Compound	Space group	Case	Functional	Remark	Result
rhombohedral Pt6Ga8Ge	R-3, #148	-	PBEsol	-	mean density of states in a window of roughly ±0.4 eV centred on E_F 0.200 states/eV per atom; Hill-averaged shear modulus G_H 43.72 GPa; Hill-averaged Young's modulus 119.7 GPa; C11 194.5 GPa; C12 120.8 GPa; C13 127.7 GPa
orthorhombic La2Cu4AlSn3	C222, #21	In(Sn) defect (4-fold site), substituted fraction x = 1/9	r2SCAN+SOC	-	mean density of states in a window of roughly ±0.4 eV centred on E_F 0.384 states/eV per atom
monoclinic Ta2PdS6	C2/m, #12	Cl(S) defect (site 2 of 3), substituted fraction x = 1/18	optB88-vdW	-	mean density of states in a window of roughly ±0.4 eV centred on E_F 0.169 states/eV per atom
Ir4Rh4Zn4AlIn3	P-43m	-	r2SCAN+SOC	doubtful	mean density of states in a window of roughly ±0.4 eV centred on E_F 0.319 states/eV per atom
orthorhombic CSiGe2	Pmn21, #31	-	WC	-	mean density of states in a window of roughly ±0.4 eV centred on E_F 0.065 states/eV per atom
PdGa4Al	I4/mcm	neutral Pd-on-Ga antisite, 24-atom cell	HSE12	-	mean density of states in a window of roughly ±0.4 eV centred on E_F 0.261 states/eV per atom
MoCuAl4	I4/mmm	neutral Cu vacancy, 24-atom cell	MVS	-	mean density of states in a window of roughly ±0.4 eV centred on E_F 0.146 states/eV per atom
rhombohedral Sc4IrCoNi2	R-3m, #166	Hf(Sc) defect (8-fold site), substituted fraction x = 1/16	HISS	-	mean density of states in a window of roughly ±0.4 eV centred on E_F 0.459 states/eV per atom